Simulation summary

| compound | symmetry | case | functional | computed VBM–CBM gap [eV] |
|---|---|---|---|---|
| Hf6MoWCo4 | I4/mmm | - | HSE06 | 0.00 |
| Hf2Zr3N4 | P-3m1 | - | HSE06 | 0.00 |
| CdBeZn2S4 | P3m1 | [1-100], [0001] shear strain component = +6.75% | HSE06 | 2.91 |
| V2Pd8NiRu | C2/m | uniaxial [010] strain of +2.4% | WC | 0.00 |
| Rb2NaAgTiS4 | C222 | on the lattice of Rb2NaAgTiSe4 | LAK | 2.28 |
| NiB4 | R-3m | - | HISS+SOC | 0.00 |
| Fe2BiSbO8 | Immm | +2.4% uniaxial strain along [100] | PBEsol+DMFT | 0.93 |
| Zr2VRe | R-3m | - | optB86b-vdW | 0.00 |